Computed values

| crystal | space group | system | functional | remark | result |
|---|---|---|---|---|---|
| H2 Mo1 | No. 186 | - | DFT (r2SCAN) | - | mass density 7.83 g/cm^3; decomposition energy ΔEd (compound minus competing phases) 65 meV per atom; energy of cohesion 3.37 eV atom⁻¹; total DOS at the Fermi energy 0.27 per eV per atom |
| Al1 B4 Tm1 | No. 55 | element: Al | r2SCAN, with a core hole | - | site-averaged aluminum 2p3/2 XPS binding energy calculated with a core hole 73.38 eV; range of Al 2p3/2 core-level binding energies across sites 0.00 eV |
| F5 Li1 Si1 | No. 15 | - | r2SCAN+rVV10 | without LO-TO splitting | top zone-centre optical mode 848 1/cm |
| LaTaON2 | C2 | - | DFT (r2SCAN) | - | electronic contribution to the dielectric constant 8.94; minimum optical vibrational frequency -73 1/cm; maximum zone-center phonon frequency with LO-TO splitting 975 1/cm; greatest of the three principal refractive indices 3.11; maximum principal value of the tantalum Born effective charge tensor 8.85 e |
| As2 Ba1 Cd1 Mg1 | No. 156 | temperature: 300, bands: hse06, carriers: electrons, doping: 19 | r2SCAN's bands fitted to HSE06's (with spin-orbit coupling) | - | HSE06 band gap of the underlying bands, including spin–orbit coupling 1.17 eV |
| O12 Sb1 Sn4 Tl1 | No. 18 | - | DFT (r2SCAN) | - | electron density-of-states effective mass 0.19 m₀; electron effective mass in the lightest direction 0.19 m₀; heaviest principal electron mass 0.20 m₀; CB to CB+1 separation ΔE at the CBM k-point 1.76 eV; valence-band DOS effective mass 10.91 m₀; mh* along the lightest direction 3.55 m₀ |
| Ba1 O4 Sr1 Zn2 | No. 38 | - | TASK | - | theoretical TASK band gap indirectness (E_dir − Eg) 0.00 eV |
| H2 S1 | No. 42 | - | hybrid DFT (HSE06) | - | formation enthalpy -0.16 eV atom⁻¹ |